Task: estimate the DFT (PBEsol) result for monoclinic Ba2BiLi8Sb3 in Pm.
Answer: mean distance from Bi to its 7 nearest neighbours 2.910 Å and mean distance from Sb to its 7 nearest neighbours 2.878 Å

Q: What does DFT (PBEsol) give for monoclinic BaBiLi4Sb in P2/m?
A: The mean distance from Bi to its 7 nearest neighbours is 2.921 Å and the mean distance from Sb to its 7 nearest neighbours is 2.882 Å.